{"formula": "PbGePAs", "sg": "R3m", "case": "at 8 GPa", "xc": "PET-MAD-S 1.6+D3(BJ) (machine-learned potential)", "V/N [Å³ per atom]": 24.1}
{"formula": "InAlSb2", "sg": "P-4m2", "case": "at 8 GPa", "xc": "HSE06@PBE", "calculated min. direct gap [eV]": 1.706}